Calculated properties

| formula | space group | case | theory | work function [eV] |
|---|---|---|---|---|
| Al4CuIr5 | P4/mmm, no. 123 | (110) surface plane, 8.4-Å-thick slab | r2SCAN+rVV10 | 5.19 |
| HfSe2SnTe2 | C2/m, no. 12 | (100) surface plane, 12.4-Å-thick slab | DFT (PBEsol) | 5.44 |